DFT results

C2H6N2O2 [No. 14] was studied in r2SCAN+rVV10, where its electron effective mass equals 2.60 m_0.
Within r²SCAN, CaBi2O5 [No. 14] is found to have an electron effective mass of 2.50 m_0.
Within r²SCAN, BaSr2PbO5 [Immm] is found to have an electron effective mass of 0.45 m_0.
Ba4SnSb4 [No. 137] was studied in r2SCAN+rVV10, where its electron effective mass equals 0.62 m_0.
Within r²SCAN, In3TaO7 [P-1] is found to have an electron effective mass of 0.30 m_0.
BaLaON [Pmc21] was studied in r²SCAN, where its electron effective mass equals 0.50 m_0.
Within r²SCAN, Al2SiO4F2 [No. 62] is found to have an electron effective mass of 0.46 m_0.
Within r²SCAN, rocksalt RbF [No. 225] is found to have an electron effective mass of 0.49 m_0.
C10H16Ga2 [No. 14] was studied in r2SCAN+rVV10, where its electron effective mass equals 1.50 m_0.
TlAgFeBr4 [No. 82] was studied in r2SCAN+U+rVV10, where its electron effective mass equals 42.00 m_0.
K2PbPuTe4 [No. 10] was studied in r2SCAN+rVV10, where its electron effective mass equals 21.00 m_0.
Within r2SCAN+rVV10, C13H7Cl2N2O2 [No. 2] is found to have an electron effective mass of 11.00 m_0.
Li8N2Po [No. 109] was studied in r²SCAN, where its electron effective mass equals 0.28 m_0.
KMnPO4 [No. 2] was studied in r2SCAN+U, where its electron effective mass equals 0.54 m_0.
Within r2SCAN+U, La2ZnNiO6 [No. 12] is found to have an electron effective mass of 0.93 m_0.
SrAg2CuCl6 [No. 1] was studied in r2SCAN+rVV10, where its electron effective mass equals 21.00 m_0.